Formula; System; Method; Remark; ΔE_ads prior to reaction (< 0 when bound) [eV]; Reaction energy from separated reactants to product [eV]; Energy of reaction from isolated reactants to product at the most favorable site sampled [eV]
α-cristobalite SiO2 cut along the (101) plane and hydroxylated to 4.9 Q³ Si–OH groups per nm²; "etch step (*O)3SiF + H2O(g) → (*O)2SiF(OH) + *OH (H2O breaking the Si-O back bond; biaxially strained by +4%), in-plane cell area of 1.76 nm²"; HSE06-D3(BJ)//r²SCAN+rVV10; "not checked against measurements; the reference surface relaxed to a lower form"; -0.69; 0.14; -0.12